Calculated properties

| formula | symmetry | system | method | result |
|---|---|---|---|---|
| B-Ta2O5 | C2/c | interstitial F | the study of a defect (r2SCAN, against HSE06's band edges) | defect's formation energy in mid-gap, under the growth that favours it 2.70 eV; mid-gap cost of interstitial F from its element -0.18 eV |
| In₂N₄SnZn | Pc, monoclinic | O incorporated on the N sublattice | the study of a defect (r2SCAN+rVV10, against HSE06's band edges) | defect's formation energy in mid-gap, under the growth that favours it -0.58 eV |
| Al₃CdSb₃Se | R3m, rhombohedral | H interstitial | the study of a defect (r2SCAN, against HSE06's band edges) | defect's formation energy in mid-gap, under the growth that favours it 1.39 eV |
| KPZn | P6₃/mmc, hexagonal | Cu incorporated on the Zn sublattice | the study of a defect (r2SCAN, against HSE06's band edges) | defect's formation energy in mid-gap, under the growth that favours it 0.22 eV |
| Hf₃NiS₆ | P31m, trigonal | H interstitial | the study of a defect (r2SCAN, against HSE06's band edges) | defect's formation energy in mid-gap, under the growth that favours it 1.35 eV |
| GeOSe₂Sr | P2₁2₁2₁, orthorhombic | As incorporated on the Se sublattice | the study of a defect (r2SCAN+rVV10, against HSE06's band edges, with one trapped carrier's self-interaction removed) | defect's formation energy in mid-gap, under the growth that favours it 1.48 eV |
| Be₅Cd₂Mg₃Te₁₀ | P1, triclinic | P incorporated on the Te sublattice | the study of a defect (r2SCAN+rVV10, against HSE06's band edges, with one trapped carrier's self-interaction removed) | defect's formation energy in mid-gap, under the growth that favours it 0.35 eV |
| AgInGeSe2S2 | C2 | Ga on Ge's site | the study of a defect (r2SCAN, against HSE06's band edges, with one trapped carrier's self-interaction removed) | defect's formation energy in mid-gap, under the growth that favours it 0.49 eV |
| Be₂CuGaHgTe₅ | P2₁, monoclinic | H interstitial | the study of a defect (r2SCAN+rVV10, against HSE06's band edges) | defect's formation energy in mid-gap, under the growth that favours it 1.29 eV |
| Cl₆TaTe₂ | P1̄, triclinic | H interstitial | the study of a defect (r2SCAN+rVV10, against HSE06's band edges) | defect's formation energy in mid-gap, under the growth that favours it 0.17 eV |
| tetragonal Mg₂O₄Ti | - | Ag interstitial | the study of a defect (r2SCAN, against HSE06's band edges) | defect's formation energy in mid-gap, under the growth that favours it 3.59 eV; mid-gap cost of interstitial Ag from its element 3.59 eV |
| 24R-SiC | R3m | interstitial Cu | the study of a defect (r2SCAN, against HSE06's band edges) | defect's formation energy in mid-gap, under the growth that favours it 4.46 eV; mid-gap cost of interstitial Cu from its element 4.46 eV |
| AlAs₄Ga₂In | Pmn2₁, orthorhombic | H interstitial | the study of a defect (r2SCAN+rVV10, against HSE06's band edges) | defect's formation energy in mid-gap, under the growth that favours it 1.95 eV |
| AsCuGeS | R3m, rhombohedral | H interstitial | the study of a defect (r2SCAN, against HSE06's band edges) | defect's formation energy in mid-gap, under the growth that favours it 1.53 eV |
| Cu2HgAl2Te5 | C222 | interstitial H | the study of a defect (r2SCAN+rVV10, against HSE06's band edges) | defect's formation energy in mid-gap, under the growth that favours it 1.49 eV |
| BrCl₃GeMg₂Se | P3m1, trigonal | S incorporated on the Cl sublattice | the study of a defect (r2SCAN+rVV10, against HSE06's band edges, with one trapped carrier's self-interaction removed) | defect's formation energy in mid-gap, under the growth that favours it 0.19 eV |
| B1 BaO | - | K incorporated on the Ba sublattice | the study of a defect (r2SCAN, against HSE06's band edges, with one trapped carrier's self-interaction removed) | defect's formation energy in mid-gap, under the growth that favours it -0.69 eV |
| La2MgO4 | Cmce | Ca on La's site | the study of a defect (r2SCAN, against HSE06's band edges, with one trapped carrier's self-interaction removed) | defect's formation energy in mid-gap, under the growth that favours it -0.02 eV |
| BaSe₂Sr₃Te₂ | R3̄m, rhombohedral | Rb incorporated on the Sr sublattice | the study of a defect (r2SCAN, against HSE06's band edges, with one trapped carrier's self-interaction removed) | defect's formation energy in mid-gap, under the growth that favours it 0.05 eV |
| Mg3NF3 | Pm-3m | interstitial H | the study of a defect (r2SCAN, against HSE06's band edges) | defect's formation energy in mid-gap, under the growth that favours it 1.57 eV |
| RaSi5PN9 | Cc | interstitial Cl | the study of a defect (r2SCAN, against HSE06's band edges) | defect's formation energy in mid-gap, under the growth that favours it 5.92 eV; mid-gap cost of interstitial Cl from its element 2.79 eV |
| Mg3CrN4 | I-42m | Li on Mg's site | the study of a defect (r2SCAN+rVV10, against HSE06's band edges, with one trapped carrier's self-interaction removed) | defect's formation energy in mid-gap, under the growth that favours it 1.37 eV; peak energy of the acceptor's emission 1.59 eV |
| Cs₂I₆Pt | Fm3̄m, cubic | H interstitial | the study of a defect (r2SCAN, against HSE06's band edges, with one trapped carrier's self-interaction removed) | defect's formation energy in mid-gap, under the growth that favours it 1.35 eV |
| BHP | Cm, monoclinic | Si incorporated on the P sublattice | the study of a defect (r2SCAN+rVV10, against HSE06's band edges) | defect's formation energy in mid-gap, under the growth that favours it 0.27 eV |